Computed values

crystal  symmetry  case  theory  remark  result
the gas-phase reaction Mo(C6H6)(CO)3 → Mo(C6H6)(CO)2 + CO  -  -  optB88-vdW//PBE0-D3(BJ)  the same calculation in ωB97M-V missed its lab check  Δ_rH(298 K) 233.5 kJ/mol
the gas-phase ion-pair formation e⁻ + NbOCl → NbO⁺ + Cl⁻ + e⁻  -  -  ωB97M-V//ωB97X-D3(BJ)  not checked against measurements  0 K thermochemical threshold energy 7.96 eV
amorphous SiO2 with 4.1 OH per nm²  -  reaction Mo(CO)6 → Mo(CO)5* + CO at a full inhibitor layer of 1,2,4-triazole (bound by triazole + OH* → C2H2N3* + H2O; 3.4 per nm²), 1.45 nm² cell, gas at 10 Pa  transition-state theory on rev-vdW-DF2//r2SCAN+rVV10  not checked against measurements; one patch of a glass that a learned potential made; the slab has a lower form; with estimated vibrations  common logarithm of the forward reaction rate coefficient (per second, from the adsorbed state) at 250 °C -5.2
Ru(0001) (clean surface)  -  reaction C2H5S* + H2O → EtSH + OH* at a full inhibitor layer of ethanethiol (bound by EtSH → C2H5S* + ½ H2; 6.3 per nm²), 1.57 nm² slab cell, gas phase at 10 Pa  transition-state theory on rev-vdW-DF2//r2SCAN+rVV10  r2SCAN+rVV10 missed its lab check on layers' densities and losses; no saddle was found  log10 of the reactive sticking probability at 250 °C -11.7
WOF3* dissociation to WF3* + O* at the (110) surface of tungsten  -  -  harmonic transition-state theory on rev-vdW-DF2  this method missed its lab check on barriers; the barrier may be too low, as DFT didn't follow the whole path  base-10 logarithm of the forward reaction rate constant in s⁻¹ at 200 °C 5.6; base-10 logarithm of the forward reaction rate constant in s⁻¹ at 300 °C 6.8; base-10 logarithm of the forward reaction rate constant in s⁻¹ at 400 °C 7.7; log10 of the reverse rate constant in s⁻¹ at 300 °C, per site at unit coverages 2.7
HCl/anatase-TiO2(101) (coverage 1.7 nm⁻², clean starting surface)  -  removal of one surface atom as H2O(g), surface unit cell of 1.16 nm²  rev-vdW-DF2//r2SCAN+rVV10  not checked against measurements; an upper bound  E_rem, lowest value among the sites found, any ligands sourced from the surface 1.81 eV
reaction CO2* → CO* + O* on Al/Ni-terminated NiAl(110) precovered with 8.5 CO per nm²  -  0.94 nm² surface supercell  optB88-vdW//rev-vdW-DF2  the same calculation in rev-vdW-DF2 missed its lab check on clean surfaces' barriers; the surface itself rearranges  forward barrier E_a,fwd, referenced to the adsorbed reactant 0.86 eV; reverse activation energy relative to the separately adsorbed products 1.33 eV; transition-state energy referenced to the vapour-phase reactant 0.58 eV
Zn at the fcc Ir Σ5 (210)[001] symmetric tilt GB  -  site of lowest segregation energy, one solute atom per 0.83 nm²  r2SCAN  -  closest Zn-Ir separation at the solute atom 2.41 Å; Bader charge of solute Zn 0.60 e; V_Vor(Zn solute) 15.1 Å3
amorphous Ga-Zn-O with Ga:Zn = 2:1  -  metal atom (of those within 4 Å) whose 1s level changes most at an O vacancy (charge +2)  LAK ΔSCF on r2SCAN geometries  not checked against measurements; a learned potential made the glass; without the cell's charged background, about 0.2 eV higher per unit of positive charge; some sites include a lasting rearrangement of the glass  Zn 2p BE shift vs. the defect-free film's Zn mean (average of 4 Zn sites) 0.20 eV; lowest Zn 2p binding energy shift among 4 Zn sites with respect to the Zn average in the defect-free film -0.42 eV; Zn 2p core-level binding energy shift relative to the Zn average in the defect-free film (maximum over 4 sites where the atom is Zn) 0.55 eV
tetragonal Ag1 Cl3 Cs1  I4/mmm  DFT-r2SCAN optimised crystal structure  LAK  without dispersion, so weakly bound layers or chains may lie too far apart  ⟨v_F⟩ 4.86 ×10⁵ m/s
bare hexagonal La2O3(0001)  -  N atom (in C2H6N; bonded to 2 C, and to 2 La of the surface) of the adsorbed product of the step Hf(NMe2)4 → Hf(NMe2)3* + NMe2*, coverage 0.83 per nm²  r2SCAN ΔSCF on r2SCAN+rVV10 geometries  not checked against measurements; the product may have lower forms; a little less sure, as it converged slowly  core-level shift (CLS) of N 1s referenced to the N atom with 2 C and one Hf as nearest neighbors in an isolated Hf(NMe2)4 molecule -1.07 eV; N 1s binding-energy shift due to final-state effects, relative to nitrogen bonded to 2 C and Hf in gaseous tetrakis(dimethylamido)hafnium -1.08 eV
gas-phase reaction IrF6 + HCl → IrClF5 + HF  -  -  transition-state theory with Eckart tunneling on PW6B95-D3(BJ)//ωB97X-D3(BJ)  the same calculation in ωB97M-V missed its lab check on rates; one step's saddle wasn't found in DFT; strong spin-orbit coupling is left out  log10 of the bimolecular rate constant in cm³/(molecule·s) at 100 °C (high-pressure limit) -27.5; log10 of the bimolecular rate constant in cm³/(molecule·s) at 200 °C (high-pressure limit) -24.0; log10 of the bimolecular rate constant in cm³/(molecule·s) at 300 °C (high-pressure limit) -21.7; log10 of the bimolecular rate constant in cm³/(molecule·s) at 400 °C (high-pressure limit) -20.1
non-crystalline Si3N4 functionalized with NH2 at 4.3 groups/nm² and NH at 4.3 groups/nm²  -  C atom (in C9H10O2Ru; bonded to H, 2 C and Ru; one of 5 alike) of reacted RuCpEt(CO)2 (inserted into a surface Si-N bond), adsorbed at an areal density of 0.86/nm²  r2SCAN ΔSCF on r2SCAN+rVV10 geometries  its lab check passed, but had no case like this; one small patch, and a learned potential made the glass; the surface is metastable, as it has a lower form; other products may be lower  binding energy E_b of the carbon 1s level with respect to the vacuum level of the surface without adsorbates (calibrated to one measured line) 288.54 eV
tetragonal La:ZrO2 (space group P42/nmc) with 6.25% La on the cation sublattice, 1.56% compensating vacancies on the O sublattice and sequential dopant filling of adjacent cation layers perpendicular to the polar phase's c axis  -  σ = 0, Zr30La2O63 supercell  r2SCAN+rVV10  not checked against measurements  shortest axis of the pseudocubic unit cell 5.119 Å; intermediate pseudo-cubic cell parameter 5.123 Å; longest pseudocubic axis 5.206 Å
AlN (wurtzite), B content 8.33% of cation sites  -  film orientation (0001), -3% biaxial strain, Al44B4N48 simulation cell, one quasi-random structure  r2SCAN  not checked against measurements  clamped static relative permittivity perpendicular to the c axis 7.63; ε_33^S (static) 9.40
gaseous SeCl(OMe)  -  name: chloro(methoxo)selenium  binary-encounter-Bethe (BEB) theory on Hartree-Fock orbitals with an ωB97M-V threshold  not checked against measurements  electron-impact TICS at 70 eV 11.0 Å²; electron-impact TICS at 100 eV 10.7 Å²; electron-impact TICS at 200 eV 8.42 Å²; electron-impact TICS at 500 eV 4.92 Å²; electron-impact TICS at 1000 eV 2.97 Å²
the gas-phase dissociation ScFCl2 → ScCl2 + F  -  -  CCSD(T)//ωB97X-D3(BJ)  not checked against measurements  energy required to break the bond at T = 0 K 7.08 eV
hydrogen-terminated silicon (111) with one hydrogen atom on each outermost silicon atom  -  C atom (in C2H5O2; bonded to H, 2 O and C) of reacted acetic acid (turned into C2H5O2 (with H from the slab, on Si)), adsorbed at an areal density of 0.87/nm²  PBEsol ΔSCF on r2SCAN+rVV10 geometries  not checked against measurements; other products may be lower  C 1s binding energy shift relative to C bonded to 2 O and C in gas-phase AcOH -2.59 eV
rhombohedral MoS2  -  Sb on the S site (Sb_S), substitutional 3a site bonded to 3 Mo, mean bond length at the site 2.40 Å, atoms exchanged with the pure elemental phases  r2SCAN+rVV10 with HSE06 band edges  not converged with the cell's size; not checked against measurements  defect formation energy with E_F halfway between the VBM and CBM 2.03 eV; favored charge state for the Fermi level at the gap center -1 e
neutral He atom interacting with a neutral Ta atom in vacuum  -  pair energy minus the sum of the isolated-atom energies, lowest state found  scalar-relativistic LDA  not checked against measurements; lacks spin-orbit coupling, which matters here  energy relative to the separated atoms at R = 2 Å 0.171 eV; energy relative to the separated atoms at R = 2.2 Å 0.122 eV; energy relative to the separated atoms at R = 2.4 Å 0.082 eV; energy relative to the separated atoms at R = 2.6 Å 0.047 eV; energy relative to the separated atoms at R = 2.8 Å 0.020 eV; energy relative to the separated atoms at R = 3 Å 0.003 eV
gas-phase reaction [Ag(Me-amd)]2 → 2 Ag(Me-amd)  -  Me-amd: N,N'-dimethylacetamidinato  a collision-limit estimate on ωB97M(2)//PBE0-D3(BJ)  not checked against measurements  log10 k_∞ (s⁻¹), upper bound, 200 °C -13.4; log10 k_∞ (s⁻¹), upper bound, 300 °C -7.4; log10 k_∞ (s⁻¹), upper bound, 400 °C -3.1
InGaZnO4 (amorphous)  -  Ga atom (neighbours O at 1.81, 1.86 and 1.88 Å; H at 1.58 Å; nearest metal Ga at 3.17 Å; 1.58 Å from the defect) at an O vacancy holding one H (charge +1; as H on metal; the missing O was bonded to 1 In, 1 Ga and 1 Zn; nearest metals Ga at 1.8 Å, Zn at 2.1 Å, In at 2.4 Å, Zn at 3.0 Å and Ga at 3.5 Å)  LAK ΔSCF on r2SCAN geometries  not checked against measurements; a learned potential made the glass; includes a lasting rearrangement of the glass; without the cell's charged background, about 0.2 eV higher per unit of positive charge  ΔE_B(Ga 2p) with respect to the pristine-film Ga average 0.36 eV
gas-phase negative ion formation via e⁻ + WF4Cl → WF4 + Cl⁻  -  -  PBE0-D3(BJ)//ωB97X-D3(BJ)  not checked against measurements  0 K thermochemical threshold energy -0.13 eV
gas-phase dissociative ionization e⁻ + RhCp(OH2) → RhCp + H2O⁺ + 2 e⁻  -  -  B2GP-PLYP-D3(BJ)//ωB97X-D3(BJ)  not checked against measurements  0 K thermochemical threshold energy 13.05 eV
aqueous complex formation ([Ni(H2O)6]^2+ + C4H4O5^2- = [Ni(C4H4O5)(H2O)5] + H2O)  -  ligand, in any protonation state: L-malate  ωB97M-V/SMD//B3LYP-D4 with 12 explicit outer waters  this method missed its lab check; the method's mean absolute error on like measurements is 1.8 log units  log10 of the association constant at 25 °C 8.3; standard Gibbs energy of reaction (Δ_rG°) at 25 °C -47.1 kJ/mol
Al0.67Sc0.33N (wurtzite), Y content 8.33% of cation sites  -  film orientation (0001), -2% biaxial strain, Al28Sc16Y4N48 simulation cell, one quasi-random structure  HSE06 on r2SCAN+rVV10 geometries  this method missed its lab check  calculated VBM–CBM gap (counting any defect levels) 4.4 eV
corundum (Al2O3)  -  C on the Al site (C_Al), charge 0, spin moment 1 μ_B, C off-site after relaxation, direction-averaged  r2SCAN + T-matrix and Boltzmann transport  this method missed its lab check; leaves out scattering by the defect's spin or reorientation  lattice contribution to the thermal conductivity at 300 K with 1 × 10¹⁷ defects per cm³ 39.5 W/(m·K); lattice thermal conductivity at 300 K for a defect concentration of 1 × 10¹⁸ cm⁻³ 39.4 W/(m·K); lattice thermal conductivity (LTC) with 1 × 10^19 defects/cm^3 at T = 300 K 38.6 W/(m·K); lattice thermal conductivity at 300 K for a defect concentration of 1 × 10²⁰ cm⁻³ 33.2 W/(m·K); phonon heat conductivity for 1 × 10²¹ defects per cubic centimeter at 300 K 20.4 W/(m·K)
H_O in a-InZnO (In:Zn = 1:5)  -  E_F = E_C, with ½O2 and ½H2 as reference states  HISS  a learned potential made the glass; not checked against measurements  standard deviation of the site-dependent formation energy for the charge state q = +1 0.38 eV
half-Heusler MgPdSb  F-43m  r2SCAN structure  LAK  -  ρλ at constant λ 11.4 ×10⁻¹⁶ Ω m²
NO_ad → N_ad + O_ad on MoSi2(10-11) (hexagonal, Si termination)  -  -  harmonic transition-state theory on optB88-vdW//rev-vdW-DF2  the same calculation in rev-vdW-DF2 missed its lab check on barriers  base-10 logarithm of the forward reaction rate constant in s⁻¹ at 200 °C 12.6; base-10 logarithm of the forward reaction rate constant in s⁻¹ at 300 °C 12.7; base-10 logarithm of the forward reaction rate constant in s⁻¹ at 400 °C 12.8; log10 of the reverse rate constant in s⁻¹ at 300 °C, per site at unit coverages -8.8
freestanding 2H-phase WSe2 monolayer with one W atom replaced by Re under 2% in-plane biaxial compression  -  -  r2SCAN+rVV10  a lower bound, as the guest's own compounds aren't counted; not checked against measurements  formation energy of the neutral defect (W-rich, Re from hcp Re) 1.56 eV; formation energy of the neutral defect (Se-rich, Re from hcp Re) -0.03 eV
H-covered Si(001)-2×1, with one Ge atom in the nearest like top site that isn't bonded to the site  -  reaction H* + H* → H2(g) (recombinative desorption) at neighbouring atoms of two dimers in one row (Si-H and Si-H), 2.36 nm² cell  transition-state theory on rev-vdW-DF2//r2SCAN+rVV10  r2SCAN+rVV10 missed its lab check on barriers  common logarithm of the reaction rate constant over the barrier (s⁻¹) at T = 400 °C -1.2; common logarithm of the reaction rate constant over the barrier (s⁻¹) at T = 600 °C 2.3; common logarithm of the reaction rate constant over the barrier (s⁻¹) at T = 800 °C 4.5; common logarithm of the reaction rate constant over the barrier (s⁻¹) at T = 1000 °C 6.1